DFT results

alpha-quartz SiO2 (space group P3_221), defect pair of gallium replacing silicon and gallium replacing silicon, in its lowest form at each charge by HSE06 (remark: the supercell may bias an open shell's anisotropy; not checked against measurements) => slope of the formation energy with tensile biaxial strain in the (001) plane (charge -1, Fermi level at the valence band top) -82 meV/%, slope of the formation energy with tensile strain under uniaxial stress along [100] (charge -1, Fermi level at the valence band top, minimum over orientations) -55 meV/%, slope of the formation energy with tensile strain under uniaxial stress along [100] (charge -1, Fermi level at the valence band top, maximum over orientations) -30 meV/%
ZrSiO4 (space group I4_1/amd), defect pair of fluorine replacing oxygen and aluminum replacing silicon, in its lowest form at each charge by HSEsol (remark: the supercell may bias an open shell's anisotropy; not checked against measurements) => slope of the formation energy with tensile biaxial strain in the (001) plane (charge +1, Fermi level at the valence band top) -42 meV/%, slope of the formation energy with tensile strain under uniaxial stress along [100] (charge +1, Fermi level at the valence band top, minimum over orientations) -22 meV/%, slope of the formation energy with tensile strain under uniaxial stress along [100] (charge +1, Fermi level at the valence band top, maximum over orientations) -18 meV/%
rhombohedral LaAlO3 (space group R-3c), defect pair of an aluminum vacancy defect and nitrogen replacing oxygen, in its lowest form at each charge by r2SCAN (remark: rough, as the host's stress is far from linear; the pair may not be bound; the supercell may bias an open shell's anisotropy; not checked against measurements) => slope of the formation energy with tensile biaxial strain in the (001) plane (charge -3, Fermi level at the valence band top) -225 meV/%, slope of the formation energy with tensile strain under uniaxial stress along [100] (charge -3, Fermi level at the valence band top, minimum over orientations) -61 meV/%, slope of the formation energy with tensile strain under uniaxial stress along [100] (charge -3, Fermi level at the valence band top, maximum over orientations) -33 meV/%
rutile SnO2 (space group P4_2/mnm), defect pair of indium replacing tin and indium replacing tin, in its lowest form at each charge by DD-r²SCAN (remark: the supercell may bias an open shell's anisotropy; not checked against measurements) => slope of the formation energy with tensile biaxial strain in the (001) plane (charge -1, Fermi level at the valence band top) -154 meV/%, slope of the formation energy with tensile strain under uniaxial stress along [100] (charge -1, Fermi level at the valence band top, minimum over orientations) -32 meV/%, slope of the formation energy with tensile strain under uniaxial stress along [100] (charge -1, Fermi level at the valence band top, maximum over orientations) -29 meV/%
beta-Ga2O3 (space group C2/m), Be on Ga's site next to interstitial H, in its lowest form at each charge by DD-r²SCAN (remark: the supercell may bias an open shell's anisotropy; not checked against measurements) => slope of the formation energy with tensile biaxial strain in the (001) plane (charge +1, Fermi level at the valence band top) 23 meV/%, slope of the formation energy with tensile strain under uniaxial stress along [100] (charge +1, Fermi level at the valence band top) -39 meV/%
fluorite CaF2, defect pair of sodium replacing calcium and lanthanum replacing calcium, in its lowest form at each charge by HSE06 (remark: the supercell may bias an open shell's anisotropy; not checked against measurements) => slope of the formation energy with tensile biaxial strain in the (001) plane (charge +1, Fermi level at the valence band top, minimum over orientations) -140 meV/%, slope of the formation energy with tensile biaxial strain in the (001) plane (charge +1, Fermi level at the valence band top, maximum over orientations) -79 meV/%, slope of the formation energy with tensile strain under uniaxial stress along [110] (charge +1, Fermi level at the valence band top, minimum over orientations) -38 meV/%, slope of the formation energy with tensile strain under uniaxial stress along [110] (charge +1, Fermi level at the valence band top, maximum over orientations) -20 meV/%
α-Al2O3, defect pair of magnesium replacing aluminum and magnesium replacing aluminum, in its lowest form at each charge by HSE06 (remark: the spin is unsure; the supercell may bias an open shell's anisotropy; not checked against measurements) => slope of the formation energy with tensile biaxial strain in the (001) plane (charge +1, Fermi level at the valence band top) -213 meV/%, slope of the formation energy with tensile strain under uniaxial stress along [100] (charge +1, Fermi level at the valence band top, minimum over orientations) -110 meV/%, slope of the formation energy with tensile strain under uniaxial stress along [100] (charge +1, Fermi level at the valence band top, maximum over orientations) -56 meV/%
monoclinic ZrO2 (space group P21/c), Nb on Zr's site next to Sr on Zr's site, in its lowest form at each charge by DD-r²SCAN (remark: the pair may not be bound; the supercell may bias an open shell's anisotropy; not checked against measurements) => slope of the formation energy with tensile biaxial strain in the (001) plane (charge -3, Fermi level at the valence band top) -365 meV/%, slope of the formation energy with tensile strain under uniaxial stress along [100] (charge -3, Fermi level at the valence band top) -208 meV/%
c-In2O3, defect pair of zinc replacing indium and nitrogen replacing oxygen, in its lowest form at each charge by HSE06 (remark: the supercell may bias an open shell's anisotropy; not checked against measurements) => slope of the formation energy with tensile biaxial strain in the (001) plane (charge +2, Fermi level at the valence band top, minimum over orientations) -96 meV/%, slope of the formation energy with tensile biaxial strain in the (001) plane (charge +2, Fermi level at the valence band top, maximum over orientations) 13 meV/%, slope of the formation energy with tensile strain under uniaxial stress along [110] (charge +2, Fermi level at the valence band top, minimum over orientations) -42 meV/%, slope of the formation energy with tensile strain under uniaxial stress along [110] (charge +2, Fermi level at the valence band top, maximum over orientations) 35 meV/%
monoclinic HfO2 (space group P21/c), Ca on Hf's site next to N on O's site, in its lowest form at each charge by DD-r²SCAN (remark: the supercell may bias an open shell's anisotropy; not checked against measurements) => slope of the formation energy with tensile biaxial strain in the (001) plane (charge +1, Fermi level at the valence band top) -176 meV/%, slope of the formation energy with tensile strain under uniaxial stress along [100] (charge +1, Fermi level at the valence band top) -81 meV/%
cubic Y2O3 (space group Ia-3), defect pair of zirconium replacing yttrium and calcium replacing yttrium, in its lowest form at each charge by HSEsol (remark: the supercell may bias an open shell's anisotropy; not checked against measurements) => slope of the formation energy with tensile biaxial strain in the (001) plane (charge -1, Fermi level at the valence band top, minimum over orientations) 11 meV/%, slope of the formation energy with tensile biaxial strain in the (001) plane (charge -1, Fermi level at the valence band top, maximum over orientations) 39 meV/%, slope of the formation energy with tensile strain under uniaxial stress along [110] (charge -1, Fermi level at the valence band top, minimum over orientations) -13 meV/%, slope of the formation energy with tensile strain under uniaxial stress along [110] (charge -1, Fermi level at the valence band top, maximum over orientations) 31 meV/%
MgO, defect pair of an oxygen vacancy defect and gallium replacing magnesium, in its lowest form at each charge by r2SCAN (remark: the supercell may bias an open shell's anisotropy; not checked against measurements) => slope of the formation energy with tensile biaxial strain in the (001) plane (charge 0, minimum over orientations) -136 meV/%, slope of the formation energy with tensile biaxial strain in the (001) plane (charge 0, maximum over orientations) -82 meV/%, slope of the formation energy with tensile strain under uniaxial stress along [110] (charge 0, minimum over orientations) -65 meV/%, slope of the formation energy with tensile strain under uniaxial stress along [110] (charge 0, maximum over orientations) -39 meV/%